First-principles data

HSE run on Ni2SnPbO6 (nickel tin lead oxide) (space group No. 146) finished: average volume per atom = 11.5 Å3/atom
GGA-PBEsol run on BeZnS2 (beryllium zinc sulfide) (space group No. 26) finished: lowest zone-centre optic mode frequency (negative when imaginary) = 79.23 cm-1, average electronic part of the relative permittivity = 5.751, isotropically averaged refractive index n(λ → ∞) = 2.398
SCAN run on Mg3Pt2Au intermetallic (space group No. 123), (110) in-plane biaxial strain of -1.5% finished: electronic density of states near the Fermi level (within about 0.2 eV) = 0.215 states/eV per atom
HSE06+D3(BJ) run on TaWMo2S8 (tantalum tungsten molybdenum sulfide) (space group No. 156), (0001) in-plane biaxial strain of +0.5% finished: electronic density of states near the Fermi level (within about 0.4 eV) = 0.148 states/eV per atom, strain energy per atom = 0.861 meV per atom, avg. in-plane stress (+ = tension) = 1.618 GPa
r²SCAN run on P3PbSbSn2Zn (space group No. 1), (100) in-plane biaxial strain of -1% finished: lowest zone-centre optic mode frequency (negative when imaginary) = 54.49 cm-1
SG4 run on SrCaPtCu intermetallic (space group No. 216) finished: average volume per atom = 22.7 Å3/atom
GGA-PBEsol run on CInNSi (space group No. 156) finished: isotropic aggregate V_S = 4.200 km/s, Debye characteristic temperature from elastic data = 598.4 K
LDA run on Ba2Nb2O7 (barium niobium oxide) (space group No. 12) finished: conduction-band effective mass = 0.57 m0
GGA-PBEsol run on NbW2VC4 (niobium tungsten vanadium carbide) (space group No. 35) finished: formation energy = -0.18 eV per atom
r²SCAN+D3(BJ) run on C6PbSi5 (space group No. 115) finished: formation energy = 0.01 eV per atom
LDA run on Al2AsIn2N2P (space group No. 25) (remark: without LO-TO splitting) finished: top zone-centre optical mode = 590 cm-1
PET-OMat-S (machine-learned potential) run on Ag2O (silver oxide) (space group No. 63) finished: maximum zone-centre phonon frequency ω_max of the modelled cell = 467.9 cm-1